DFT results

PBE0 run on alpha-Al2O3 (R-3c), Ga on Al's site next to Si on Al's site finished: (1+/1-) transition level above the valence band = 7.35 eV
r²SCAN+rVV10 run on lead telluride (PbTe) (Pm-3m), (221) surface, a half-occupied layer of Pb termination above Te finished: outward shift δz of outer Pb atoms with respect to mid-slab = -0.03 Å